Cr3Zn2O8 (No. 12) by PBEsol+SOC → magnetic moment 0.46 μB per atom
FeRh2Ti (No. 12) by BLYP → magnetic moment 0.60 μB per atom
Al2Cu2Ni, (0001) surface slab, around 10 Å in thickness, indices relative to the ordered structure's axes, outermost Al exchanged for Mg by HSE12s → magnetic moment 0.23 μB per atom
CuScY, (110) surface slab, around 12 Å in thickness, indices relative to the ordered structure's axes, outermost Cu exchanged for Pd by GGA-PBEsol → magnetic moment 0.06 μB per atom
AuCu3-type Pb3U by optPBE-vdW (remark: not the ground state) → magnetic moment 0.65 μB per atom
CuPtFe (No. 44), (110) slab, 8.6 Å thick by r²SCAN → magnetic moment 1.16 μB per atom
Co2MnFe6 (No. 148) by PBEsol+SOC → magnetic moment 2.13 μB per atom
rhombohedral neodymium oxyfluoride (No. 166), (0001) slab, 13.0 Å thick by GGA-PBEsol → magnetic moment 1.00 μB per atom
Pd2PtFe9 (No. 164) by GGA-PBEsol → magnetic moment 2.05 μB per atom
EuCrO4 (I41/amd), (110) surface, 7.7 Å film by r²SCAN → magnetic moment 1.17 μB per atom
Mn2Ga2Si (P-3m1), (0001) surface, 5.0 Å film by HSE → magnetic moment 1.52 μB per atom
Y4Co3Ga (Pmm2) by GGA-PBEsol → magnetic moment 0.12 μB per atom
Pd5Ni (P4/mmm), (110) surface, 5.8 Å film by BEEF-vdW → magnetic moment 0.40 μB per atom
Co2NiSe4 (No. 12), (010) slab, 5.3 Å thick by LDA → magnetic moment 0.12 μB per atom
CoPt3Fe4 (No. 2) by r²SCAN+rVV10 → magnetic moment 1.93 μB per atom
SnNi2Pu2 (No. 127), (100) slab, 7.0 Å thick by r²SCAN (remark: not the ground state) → magnetic moment 2.12 μB per atom
Co6Ge2Si (No. 189) by GGA-PBEsol → magnetic moment 0.56 μB per atom
FeNb5 (No. 123) by LDA (remark: doubtful) → magnetic moment 0.05 μB per atom
Ir2Ba4O9 (No. 164) by r²SCAN → magnetic moment 0.27 μB per atom
Sn2Al3CoZr3 (No. 189), (10-10) slab, 12.1 Å thick by HSE → magnetic moment 0.11 μB per atom
TbZn3 (Pnma) by r²SCAN → magnetic moment 1.59 μB per atom
TiPd4Ni3Ge4 (P-42m) by GGA-PBEsol → magnetic moment 0.01 μB per atom
Cu4AgNiCo6 (No. 8) by r²SCAN+rVV10 → magnetic moment 0.99 μB per atom
HfPdCu, (110) film, about 7 Å thick, with Mn for the outermost Cu by LDA → magnetic moment 0.77 μB per atom